Simulation summary

| formula | symmetry | system | method | energy relative to the unstrained cell [meV/atom] | mean in-plane stress, positive in tension [GPa] |
|---|---|---|---|---|---|
| Mg₃ZnO₄ | Pm3̄m, #221 | (001)-plane biaxial strain: +1.6%, cell clamped out of plane | DFT-LDA | 5.826 | 5.953 |